compound & space group & case & method & result \\
\hline
NbRh₃ & #221 & Pd substitutional on Nb, dopant: Pd, 12.5% & SCAN+rVV10 & DOS near E_F (about ±0.4 eV) 0.750 states/eV per atom \\
SnPt₁₅Al₈ & #8 & - & r2SCAN+SOC & DOS near E_F (about ±0.4 eV) 0.294 states/eV per atom \\
NbSnS₂Se₂ & #12 & - & r2SCAN+rVV10 & theoretical bandgap energy 0.00 eV \\
MgOsO4 & Cmmm & (010) surface, 13.0 Å film & r2SCAN+D3(BJ) & electron work function 5.97 eV \\